Calculated properties

We ran the RPA on the rivals' mixture (on r²SCAN's orbitals) on Be2Al2CSe3 (P-4m2) and found that its E_RPA(compound) − E_RPA(competing phases) is 38 meV per atom.

When O6 Ru1 Ta2 (P42/mnm, tetragonal) is calculated with r2SCAN, the enthalpy of formation is -2.52 eV/atom.

We ran PBEsol on C2 Ni1 Yb1 (Amm2, orthorhombic) and found that its ρ is 9.16 g/cm³ and its total density of states (TDOS) at E_F is 0.88 per eV per atom.

We ran r2SCAN on Be2 Hg1 Te3 (Imm2, orthorhombic) and found that its bulk modulus B is 52 GPa.

We ran r2SCAN on the (331) facet of Mg1 Se8 Zn7 (F-43m, cubic) and found that its surface energy per unit area is 0.58 J m⁻².

We ran r2SCAN on Fe4 Ge2 Mn5 Se5 (I4/mmm, tetragonal) and found that its shear modulus is 39 GPa and its Young's modulus E is 102 GPa.

We ran r2SCAN on the (111) facet of barium hexatitanate (P-1, triclinic) and found that its surface energy per unit area is 0.87 J m⁻².

When Ag1 Lu1 Mg4 S6 (Fddd, orthorhombic) is calculated with r2SCAN, the volume per atom is 18.6 Å³ per atom.

We ran r2SCAN on the (11-21) facet of C1 Si3 Ti5 (P63/mcm, hexagonal) and found that its surface energy per unit area is 2.41 J m⁻².

When As12 K4 Si7 Sn1 (C2/c, monoclinic) is calculated with r2SCAN, the ρ is 3.63 g/cm³, the energy above the convex hull of competing phases is 4 meV per atom and the E_coh per atom is 3.42 eV/atom.

When Nb3 W1 (Fm-3m, cubic) (spin-orbit: if heavy) is calculated with Eliashberg theory (on r²SCAN's linear response, with PBEsol's spin-orbit correction), the isotropic Eliashberg T_c is 5.5 K, the anisotropic Migdal–Eliashberg critical temperature T_c (r²SCAN, SOC-corrected where applicable) is 5.7 K, the electron-phonon coupling parameter λ_el-ph is 0.78, the r2SCAN logarithmically averaged phonon energy ħω_log, with the spin-orbit coupling correction if any is 14.6 meV, the electronic heat capacity coefficient calculated with r2SCAN, after any correction for spin-orbit interaction is 17.49 mJ/(mol K²) and the clean-limit London penetration depth (r2SCAN, with any spin-orbit correction) is 31 nm.

We ran r2SCAN on the (10-2) facet of Se2 Te1 (P2/c, monoclinic) and found that its surface energy per unit area is 0.10 J m⁻².